First-principles data

compound & case & method & remark & quadrupole coupling eQVzz/h of ⁴⁷Ti [MHz] \\
\hline
anatase TiO₂ & N-N pair (NO–NO), charge +1, spin 1/2, about Cs symmetry, nucleus: Ti with 4 O at 1.88 to 1.93 Å and 2 N at 1.93 to 2.09 Å, 2.09 Å from the atom with the most spin & PBEsol on HSE06 geometries & not checked against measurements; this charge is never the stable one & 36.8 \\